DFT results

Q: What does r²SCAN0 give for rhombohedral ordered In0.5Al0.5N in R-3m, #166 (at 12 GPa)?
A: The calculated band-gap energy is 4.71 eV.
Measurements on In0.5Al0.5N (alloy, wurtzite, P63mc) find an optical gap of 2.56 eV (film, sputtered on sapphire, degenerate n-type 10^20-10^21 cm-3, Burstein-Moss shifted).

Q: What does HSE12s+SOC give for monoclinic TaLa2NaO6 in P21/c, #14 ((010) in-plane biaxial strain of -0.8%)?
A: The calculated band-gap energy is 5.97 eV.

Q: What does PBEsol+D3 give for HgZn5S5Se in P3m1?
A: The calculated band-gap energy is 0.88 eV.

Task: estimate the PBEsol+D3(BJ) result for trigonal SnCsSbBr6 in P312, #149.
Answer: calculated band-gap energy 2.40 eV

Task: estimate the HSE06 result for monoclinic Cu3Pt in C2/m, #12.
Answer: calculated band-gap energy 0.00 eV
In experiments on Cu3Pt (disordered fcc (A1), Fm-3m), the band gap is 0 eV (metallic, no gap).

Q: What does SCAN+rVV10 give for orthorhombic TaLuGe4 in Amm2, #38?
A: The calculated band-gap energy is 0.00 eV.

Q: What does HSE06 give for cubic PdYP in F-43m, #216?
A: The calculated band-gap energy is 0.99 eV.

Q: What does PBEsol+D3(BJ) give for tetragonal AlGa2As3 in I-4m2, #119 (biaxially strained by +2% in the (001) plane, cell otherwise fixed)?
A: The calculated band-gap energy is 0.66 eV.